Calculated properties

Task: estimate the r2SCAN+rVV10 result for AgCd2AlS4 in Cmmm.
Answer: density 5.41 g/cm³, energy above competing phases 95 meV/atom and cohesive energy 3.48 eV/atom

Task: estimate the r2SCAN+rVV10 result for MoZrAlS5 in P3, No. 143.
Answer: density 3.86 g/cm³, energy above competing phases 69 meV/atom, cohesive energy 5.18 eV/atom and states at Fermi level 0.17 per eV per atom

Q: What does DFT-r2SCAN give for PtO3H2 in P2_12_12_1, No. 19?
A: The density is 8.08 g/cm³, the energy above competing phases is 132 meV/atom and the cohesive energy is 3.85 eV/atom.

Task: estimate the DFT-r2SCAN result for IrYO4 in P2_1/c, No. 14.
Answer: density 7.88 g/cm³, energy above competing phases 11 meV/atom and cohesive energy 5.87 eV/atom